Simulation summary

Q: What does HSE06 + Boltzmann transport with a constant mean free path give for CsCl-type IrGa (Pm-3m, #221) (crystal structure from r2SCAN) (remark: not checked against measurements)?
A: The three-axis-averaged transverse orbital Δρ/ρ(0) at Bℓ = 100 T nm (ℓ the mean free path) is 1.5 %, the three-axis-averaged transverse orbital Δρ/ρ(0) at Bℓ = 1000 T nm (ℓ the mean free path) is 50 %, the longitudinal orbital MR (three-axis average, field × mean free path = 100 T nm) is 0.75 % and the longitudinal orbital MR (three-axis average, field × mean free path = 1000 T nm) is 10 %.

Q: What does GGA-PBEsol give for random substitution of zirconium by aluminum in Al₃Zr (I4/mmm, #139) (D0₂₃-type, 12.0 in every 100 lattice sites, corresponding to 48% of the zirconium sites)?
A: The Fermi-level DOS per atom is 0.41 states/(eV atom).